First-principles data

Crystal & Symmetry & Case & observed & Functional & Remark & Bulk modulus [GPa] \\
\hline
orthorhombic CrCu$_5$ & Cmmm & - & - & MACE-MPA-0 (machine-learned potential) & - & 125 \\
orthorhombic AgMnTiS$_4$ & Imma & - & - & PBEsol & - & 78 \\
trigonal LuCu$_3$P$_2$ & P-3m1 & - & - & r2SCAN & - & 124 \\
hexagonal CaMg$_6$La & P-6m2 & - & - & PBEsol & - & 33 \\
monoclinic SbB$_3$N$_4$ & Cm & lattice parameters set to AlB$_3$N$_4$ values & - & GFN1-xTB (tight binding) & doubtful: it relaxed to a cell whose proportions differ from the given one's by over 8% & 127 \\
V3PtN & Pm-3m & - & - & r2SCAN & - & 268 \\
tetragonal Al$_7$NP$_6$ & I-4m2 & - & - & PET-MAD-S 1.6+D3(BJ) (machine-learned potential) & - & 92 \\
hexagonal TiN & P-6m2 & - & TiN (Fm-3m): bulk modulus = 277 GPa & r2SCAN & - & 263 \\